Calculated properties

Q: What does r²SCAN+D3(BJ) give for Pt$_2$Se$_3$S [P$\bar{3}$m1, no. 164]?
A: The calculated density is 8.902 g/cm3, the average nearest-neighbour interatomic distance is 2.459 Å, the unit-cell edge length a is 7.357 Å, the length of lattice vector c is 5.247 Å, the average distance between S and its 3 nearest neighbours is 2.398 Å and the average distance between Se and its 3 nearest neighbours is 2.510 Å.